Task: estimate the HSE result for the (001) HfAs surface in No. 63 (10.9-Å-thick slab).
Answer: work function 2.98 eV

Q: What does WC give for the (10-11) MgCu2Zn4 surface in No. 166 (10.8-Å-thick slab) (remark: doubtful: the cells may differ in a second way, such as a distortion that only some of them made, so their differences needn't come from the stated change)?
A: The work function is 3.88 eV.

Task: estimate the BEEF-vdW result for the (100) surface of Pt3Cu4 in I4/mmm (5.5 Å film).
Answer: work function 5.61 eV

Q: What does LDA give for a (10-10) film of CrGe (thickness: approx. 12 Å)?
A: The work function is 4.42 eV.